Simulation summary

Compound  Symmetry  Theory  Bulk modulus [GPa]
Sn2Sb2Te4S  P-3m1  DFT-r2SCAN  26
ordered MgTe0.2S0.8  I4/mmm  DFT-r2SCAN  68